DFT results

According to MACE-MPA-0 (machine-learned potential), Hf3Ti2W (P4/mmm) has an energy of formation of 0.13 eV per atom.

At the PET-OMat-S (machine-learned potential) level, CuZnGaSe3 (Cc) shows an energy of formation of -0.54 eV per atom.

At the SevenNet-0+D3(BJ) (machine-learned potential) level, Ca2InO6Sb (R3) shows an energy of formation of -2.32 eV per atom.

At the PBEsol+D3 level, Bi2SSr4 (I4/mmm) (remark: doubtful: it includes the strain energy of another functional's geometry) shows an energy of formation of -1.38 eV per atom.

According to RPA@r2SCAN, NiP2W (P6_3/mmc) has an energy of formation of -0.45 eV per atom.

According to PET-OMat-S (machine-learned potential), Co2NiPt2 (R3m) has an energy of formation of 0.05 eV per atom.

At the LDA level, Ga2Sc (P6/mmm) shows an energy of formation of -0.63 eV per atom.

According to r2SCAN, Cs2I6LiV (P-3m1) has an energy of formation of -1.43 eV per atom.

According to HSE06, GeO4U (I4_1/amd) has an energy of formation of -2.76 eV per atom.

At the r2SCAN level, As2Ca2O10U (C2/m) shows an energy of formation of -2.46 eV per atom.

According to LAK, ordered Mg0.25Zn0.75O (Cm) (remark: doubtful: it includes the strain energy of another functional's geometry) has an energy of formation of -2.09 eV per atom.

According to rev-vdW-DF2, Bi2C4Na6O16S (Fd-3) (remark: doubtful: it includes the strain energy of another functional's geometry) has an energy of formation of -1.64 eV per atom.

At the BEEF-vdW level, CaCrF6 (R-3) shows an energy of formation of -3.16 eV per atom.

At the r2SCAN level, Hg2MgTe3 (Imm2) shows an energy of formation of -0.47 eV per atom.

At the r2SCAN+rVV10 level, Co2Rh3Pt2 (C2/m) (remark: doubtful: it includes the strain energy of another functional's geometry) shows an energy of formation of -0.05 eV per atom.

According to LDA, Ni7RuSi8 (Cm) (remark: doubtful: it includes the strain energy of another functional's geometry) has an energy of formation of -0.59 eV per atom.

At the PBEsol level, Br4Cs2Mn (I4/mmm) (remark: not the ground state) shows an energy of formation of -1.49 eV per atom.

At the r2SCAN+D3(BJ) level, Mo2S5TeW (P3m1) shows an energy of formation of -0.86 eV per atom.

According to r2SCAN, Al5Sr2Zn3 (P-4m2) has an energy of formation of -0.28 eV per atom.

At the HSE06+D3(BJ) level, Pd2Se3SnTe3 (P3m1) (remark: doubtful: it includes the strain energy of another functional's geometry) shows an energy of formation of -0.31 eV per atom.

According to MACE-MPA-0 (machine-learned potential), CoTa4Ti5 (P4/mmm) has an energy of formation of -0.01 eV per atom.

According to PBEsol+SOC, Cu5SbSc (P4/mmm) has an energy of formation of 0.06 eV per atom.

According to PBEsol, Sc5PtAu4 (P4/mmm) has an energy of formation of -0.90 eV per atom.

According to r2SCAN, ScAuGa (Imm2) has an energy of formation of -0.82 eV per atom.

According to BEEF-vdW, AgLa4S7 (C2/m) (remark: doubtful: it includes the strain energy of another functional's geometry) has an energy of formation of -1.87 eV per atom.

According to PBEsol+D3(BJ), ordered Mg0.5Cd0.5Se (P-6m2) has an energy of formation of -0.77 eV per atom.

According to BLYP, TiNi6Ge (P4/mmm) has an energy of formation of -0.32 eV per atom.

According to BLYP, Pb3Se5Sn3Te (P4mm) (remark: doubtful: it includes the strain energy of another functional's geometry) has an energy of formation of -0.51 eV per atom.

At the HSE06 level, Cu7Ni3 (Cm) (remark: doubtful: it includes the strain energy of another functional's geometry) shows an energy of formation of 0.10 eV per atom.

According to PBEsol, Mn3FePt2Ni6 (Pmm2) has an energy of formation of -0.11 eV per atom.

At the PET-OMAD-S (machine-learned potential) level, Hg4Se2SnTe3 (Imm2) shows an energy of formation of -0.15 eV per atom.

At the PBEsol level, CHfN2V3 (Imm2) shows an energy of formation of -1.00 eV per atom.